Calculated properties

Crystal, Space group, Theory, Remark, Formation energy [eV per atom], measured
Ni2Si, P4/nmm, MS1, doubtful: it includes the strain energy of another functional's geometry, -0.40, "Ni2Si (anti-PbCl2 type, low-temperature form, Pnma): formation enthalpy = -132 kJ/mol (298 K)"